Calculated properties

Task: estimate the r²SCAN result for the In_Zn–Hᵢ center in zinc oxide (ZnO) (overall spin moment 1 μB when the defect charge is +1, 0 μB when it is 0, metastable arrangement when it is 0) (remark: one charge is never the lowest (negative U); the pair isn't bound at some charges; one charge would lose its carrier to a band; such barriers missed their lab check, and real ones can be far lower).
Answer: classical capture barrier from the configuration-coordinate curves (electron capture at charge +1) 0.19 eV and classical capture barrier from the configuration-coordinate curves (hole capture at charge 0) 0.28 eV

Q: What does HISS give for In on Si's site next to interstitial O in diamond cubic Si in Fd-3m (net spin 0 μB at charge +1 and 1 μB at charge 0) (remark: such barriers missed their lab check, and real ones can be far lower)?
A: The classical capture barrier from the configuration-coordinate curves (hole capture at charge 0) is 0.02 eV and the Marcus capture barrier (hole capture at charge 0) is 0.02 eV.

Q: What does r²SCAN give for a Te_O center in bixbyite indium oxide (total magnetization (μB): 1 for q = +1, 0 for q = 0) (remark: one charge is never the lowest (negative U); the host also self-traps holes; such barriers missed their lab check, and real ones can be far lower)?
A: The classical capture barrier from the configuration-coordinate curves (hole capture at charge 0) is 0.17 eV.

Task: estimate the HSE06 result for an Ir_Zr center in m-zirconia (total magnetization (μB): 2 for q = +1, 1 for q = 0) (remark: the spin is unsure; from an extrapolated curve; such barriers missed their lab check, and real ones can be far lower).
Answer: classical capture barrier from the configuration-coordinate curves (electron capture at charge +1) 2.22 eV

Q: What does HSE06 give for the As_Si–C_O center in α-quartz silica (total magnetization (μB): 0 for q = +1, 1 for q = 0) (remark: it has rearranged away from the named sites; the same atoms are lower as another defect; such barriers missed their lab check, and real ones can be far lower)?
A: The classical capture barrier from the configuration-coordinate curves (electron capture at charge +1) is 2.49 eV, the Marcus capture barrier (electron capture at charge +1) is 2.02 eV, the classical capture barrier from the configuration-coordinate curves (hole capture at charge 0) is 0.55 eV and the Marcus capture barrier (hole capture at charge 0) is 0.43 eV.

Q: What does HSE06 give for the C_Si–C_Si center in beta-silicon nitride (overall spin moment 1 μB when the defect charge is +1, 0 μB when it is 0, metastable arrangement when it is +1) (remark: the pair isn't bound at some charges; such barriers missed their lab check, and real ones can be far lower)?
A: The classical capture barrier from the configuration-coordinate curves (hole capture at charge 0) is 0.00 eV and the Marcus capture barrier (hole capture at charge 0) is 0.01 eV.

Task: estimate the r²SCAN result for the Si_Ga–V_Ga center in gallium nitride (GaN) (total magnetization (μB): 1 for q = -1, 0 for q = -2) (remark: from an extrapolated curve; such barriers missed their lab check, and real ones can be far lower).
Answer: classical capture barrier from the configuration-coordinate curves (hole capture at charge -2) 1.21 eV

Q: What does HSE06 give for a La_Zr center in ordered Hf₀.₅Zr₀.₅O₂ in Pc (total magnetization (μB): 1 for q = 0, 0 for q = -1) (remark: the same atoms are lower as another defect; the host also self-traps holes; from an extrapolated curve; such barriers missed their lab check, and real ones can be far lower)?
A: The classical capture barrier from the configuration-coordinate curves (hole capture at charge -1) is 0.03 eV and the Marcus capture barrier (hole capture at charge -1) is 0.06 eV.

Task: estimate the HSE06 result for a C_Al center in aluminum nitride (AlN) (total magnetization (μB): 0 for q = +1, 1 for q = 0) (remark: one vibration describes it poorly; from an extrapolated curve; such barriers missed their lab check, and real ones can be far lower).
Answer: classical capture barrier from the configuration-coordinate curves (electron capture at charge +1) 0.14 eV, Marcus capture barrier (electron capture at charge +1) 0.01 eV, classical capture barrier from the configuration-coordinate curves (hole capture at charge 0) 2.32 eV and Marcus capture barrier (hole capture at charge 0) 0.48 eV

Task: estimate the DD-r²SCAN result for the Ga_Zn–Zn_Ga center in IGZO (InGaZnO₄) in P2/m (no cation disorder, net spin moment 1 μB in charge state +1 and 0 μB in charge state 0, charge state 0 being a metastable configuration) (remark: the carrier changes its orbital on the way; from an extrapolated curve; such barriers missed their lab check, and real ones can be far lower).
Answer: classical capture barrier from the configuration-coordinate curves (hole capture at charge 0) 0.00 eV

Task: estimate the HSE06 result for a Hg_Mg center in magnesium oxide (MgO) (total magnetization (μB): 2 for q = +2, 1 for q = +1) (remark: such barriers missed their lab check, and real ones can be far lower).
Answer: classical capture barrier from the configuration-coordinate curves (hole capture at charge +1) 0.06 eV and Marcus capture barrier (hole capture at charge +1) 0.06 eV

Task: estimate the r²SCAN result for C on As's site next to a vacancy of As in zinc-blende GaAs in F-43m (net spin 0 μB at charge 0 and 1 μB at charge -1, in a metastable form at charge 0) (remark: one charge is never the lowest (negative U); such barriers missed their lab check, and real ones can be far lower).
Answer: classical capture barrier from the configuration-coordinate curves (electron capture at charge 0) 0.06 eV and Marcus capture barrier (electron capture at charge 0) 0.05 eV

Q: What does DD-r²SCAN give for a Sb_Y center in C-type yttrium oxide (Y sublattice position coordinated by 6 O atoms, mean separation 2.28 Å, total spin magnetization 1 μB (charge state -1), 0 μB (charge state -2)) (remark: one charge is never the lowest (negative U); such barriers missed their lab check, and real ones can be far lower)?
A: The classical capture barrier from the configuration-coordinate curves (electron capture at charge -1) is 0.09 eV and the Marcus capture barrier (electron capture at charge -1) is 0.12 eV.

Q: What does HISS give for a N_O center in anatase (titanium dioxide) (overall spin moment 2 μB when the defect charge is +3, 1 μB when it is +2, metastable arrangement when it is +2) (remark: one charge is never the lowest (negative U); from an extrapolated curve; such barriers missed their lab check, and real ones can be far lower)?
A: The classical capture barrier from the configuration-coordinate curves (electron capture at charge +3) is 0.01 eV.

Q: What does r²SCAN give for a Hᵢ center in 2H-molybdenum disulfide in P6₃/mmc (total magnetization (μB): 0 for q = +1, 1 for q = 0) (remark: one vibration describes it poorly; from an extrapolated curve; such barriers missed their lab check, and real ones can be far lower)?
A: The classical capture barrier from the configuration-coordinate curves (electron capture at charge +1) is 0.03 eV, the Marcus capture barrier (electron capture at charge +1) is 0.02 eV and the Marcus capture barrier (hole capture at charge 0) is 0.01 eV.

Task: estimate the r²SCAN result for vanadium substituting for Si adjacent to H at an interstitial site in 4H-silicon carbide (at the k site of Si, total magnetic moment 1 μ_B for q = +1 and 2 μ_B for q = 0) (remark: from an extrapolated curve; such barriers missed their lab check, and real ones can be far lower).
Answer: classical capture barrier from the configuration-coordinate curves (electron capture at charge +1) 1.31 eV

Q: What does HISS give for the Ti_Hf–Nᵢ center in monoclinic hafnium oxide (total magnetization (μB): 1 for q = 0, 0 for q = -1) (remark: one charge is never the lowest (negative U); such barriers missed their lab check, and real ones can be far lower)?
A: The classical capture barrier from the configuration-coordinate curves (electron capture at charge 0) is 0.58 eV and the Marcus capture barrier (electron capture at charge 0) is 0.51 eV.

Task: estimate the HISS result for a N_B center in boron nitride (BN) in F4̄3m (total magnetization (μB): 0 for q = +2, 1 for q = +1) (remark: the carrier changes its orbital on the way; such barriers missed their lab check, and real ones can be far lower).
Answer: classical capture barrier from the configuration-coordinate curves (hole capture at charge +1) 0.00 eV

Q: What does HISS give for the C_O–V_O center in β-gallium oxide in C2/m (3-fold Ga-coordinated O site (mean distance 1.91 Å) and 4-fold Ga-coordinated O site (mean distance 2.01 Å), total magnetic moment 1 μB for q = +1 and 0 μB for q = 0, metastable configuration for q = 0) (remark: one charge is never the lowest (negative U); such barriers missed their lab check, and real ones can be far lower)?
A: The classical capture barrier from the configuration-coordinate curves (electron capture at charge +1) is 0.05 eV and the Marcus capture barrier (electron capture at charge +1) is 0.06 eV.

Task: estimate the DD-r²SCAN result for vanadium substituting for Si in sinoite (disilicon dinitride oxide) (total magnetization (μB): 0 for q = +1, 1 for q = 0) (remark: such barriers missed their lab check, and real ones can be far lower).
Answer: classical capture barrier from the configuration-coordinate curves (hole capture at charge 0) 0.35 eV and Marcus capture barrier (hole capture at charge 0) 0.31 eV

Q: What does HISS give for a vacancy of Ge next to interstitial O in zinc-blende SiGe in F-43m (an ordered alloy, net spin 1 μB at charge -1 and 0 μB at charge -2) (remark: the same atoms are lower as another defect; from an extrapolated curve; such barriers missed their lab check, and real ones can be far lower)?
A: The classical capture barrier from the configuration-coordinate curves (hole capture at charge -2) is 1.43 eV.

Task: estimate the HSE06 result for Na on Al's site in α-Al2O3 in R-3c (net spin 2 μB at charge 0 and 1 μB at charge -1) (remark: the carrier changes its orbital on the way; from an extrapolated curve; such barriers missed their lab check, and real ones can be far lower).
Answer: classical capture barrier from the configuration-coordinate curves (hole capture at charge -1) 0.00 eV

Q: What does DD-r²SCAN give for a Hᵢ center in zinc telluride (ZnTe) (total magnetization (μB): 1 for q = 0, 0 for q = -1) (remark: one charge is never the lowest (negative U); one vibration describes it poorly; such barriers missed their lab check, and real ones can be far lower)?
A: The classical capture barrier from the configuration-coordinate curves (electron capture at charge 0) is 0.00 eV.

Q: What does HSE06 give for a Tc_Ti center in antiferrodistortive strontium titanate (total magnetization (μB): 3 for q = 0, 2 for q = -1) (remark: depends on the cell's size; may include a distortion of the host itself; such barriers missed their lab check, and real ones can be far lower)?
A: The classical capture barrier from the configuration-coordinate curves (electron capture at charge 0) is 0.12 eV.